* actinium fluoride (AcF3) (P63/mmc): r2SCAN shear modulus 37 GPa, Young's modulus 100 GPa
* Hf3Si3V2 (P63/mcm): r2SCAN shear modulus 104 GPa, Young's modulus 255 GPa